compound & space group & functional & lattice constant a [Å] & lattice constant b [Å] & lattice constant c [Å] & density [g/cm³] & mean distance to the nearest neighbour [Å] & shortest distance from Al to its first shell of neighbours [Å] & measured \\
\hline
AlTaO$_4$ & Cmmm, orthorhombic & PBE & 6.440 & 6.589 & 3.004 & 7.084 & 1.961 & 1.943 & AlTaO4 (alumotantite, Pbcn): density 7.47 g/cm³ \\